Calculations on V$_5$Ga$_4$ (space group I4/mmm) with r2SCAN yield a net spin moment of 0.0 μB per atom.
Calculations on the 119Sn Mössbauer spectrum of NbCr$_4$Sn (space group F$\bar{4}$3m) with r2SCAN yield an isomer shift (IS) at the Sn site relative to CaSnO$_3$ or SnO$_2$ of 1.11 mm/s and a quadrupole splitting (QS) at the Sn site of 0.00 mm/s.